DFT results

Q: What does rev-vdW-DF2 give for the band of the Si-B stretch of BH2 bonded to two Si (mixed with the wag of BH2 bonded to two Si; motion of the slab's own bonds; the higher in wavenumber of 2 such; one mode per cell) at the reacting site after the step BH3(g) + H* → BH2* + H2(g) (at a surface Si atom) on H-terminated Si(001)-(2×1) (2.4 nm² cell) (remark: the product may have lower forms)?
A: The harmonic wavenumber is 655 cm-1.